DFT results

According to r²SCAN+U+rVV10, ferrous fluoborate(1 0 0) surface in No. 12 (terminated by a half layer of F, with B, a half layer of F and 2 F beneath, from the bulk band edges) has an ionization potential (IP) of 8.57 eV.
According to r2SCAN, CaGe(PO₄)₂(3 1 1) surface in No. 15 (O-terminated, with a half layer of O and O beneath) has an E_surf of 0.72 J/m^2.
According to r²SCAN+rVV10, Rb₃Au₃Sb₂(011̄5) surface in No. 166 (terminated by a half layer of Au, with Sb beneath) has a filled surface-state level above Ev of 0.30 eV, an unoccupied surface-state depth (Ec − Ess) of 0.78 eV and a directionally averaged tensile surface stress of -0.1 N/m.
According to r²SCAN+U+rVV10, cobaltic fluoride in No. 12 has a vertical distance between the top and bottom atoms of a layer of 2.08 Å, a bulk interlayer spacing of 4.37 Å and a distance of closest approach between atoms of different layers of 2.80 Å.